the study of adsorption in HSE06+D4 (starting from r2SCAN's structures) run on lanthanum gallium telluride LaGaTe2 (space group P21/m, monoclinic), (011) surface finished: ΔE_H* (HSE06+D4) = 0.50 eV
r2SCAN+U run on Magnéli phase O9V5 (space group P-1, triclinic) finished: G-modulus = 91 GPa, E = 236 GPa
r2SCAN+U run on MnSn2O6 (space group P42/mnm) finished: specific capacity Q at full Li insertion = 68 mAh/g
DFT (r2SCAN) run on intermetallic LaNi4Al (space group Cmmm, orthorhombic) finished: formation energy per atom = -0.42 eV/atom; vs measured: LaNi4Al (P6/mmm): formation enthalpy = -246.8 kJ/mol, or -0.4263 eV/atom (298 K)
PET-MAD, by classical dynamics at 300 K run on Ti4BN2 (space group Cmcm), temperature: 1600 finished: coefficient of linear thermal expansion (CLTE) at 300 K from MD simulations using a universal machine-learning potential = 9.6 ppm/K
r2SCAN+rVV10 run on thallium bismuth fluoride TlBiF4 (space group P21/m, monoclinic), (110) surface finished: surface energy σ = 0.46 J/m2
DFT (r2SCAN) run on orthorhombic BFe3 finished: magnetic moment per atom = 1.79 μB/atom
RPBE run on Cu2HgSSe3Sn (space group Cm, monoclinic), (001) surface (remark: relaxed again to a volume 9% larger than its try's) finished: adsorption energy of atomic hydrogen at the GGA-RPBE level = 0.57 eV
hybrid DFT (HSE06) run on potassium zinc iodide K2ZnI4 (space group P21/m, monoclinic) finished: calculated Eg^dir = 4.20 eV
r2SCAN+rVV10 run on Li3Ga14 (space group R3m) (remark: with most of the surface rearranged) finished: elongation of the equilibrium morphology = 1, ECS flatness = 1, dominant facet family's share of the equilibrium crystal shape (ECS) area = 19 %, Wulff-averaged surface energy = 0.97 J/m2, formation energy of a 5 nm nanoparticle = -0.013 eV/atom, equilibrium morphology sphericity = 0.98
r2SCAN+rVV10 run on Y3U2O10 (space group C2/m) finished: G-modulus = 81 GPa, E = 215 GPa
DFT (r2SCAN) run on gamma2-Al8Mn5 (space group R3m, rhombohedral) finished: G-modulus = 62 GPa, E = 150 GPa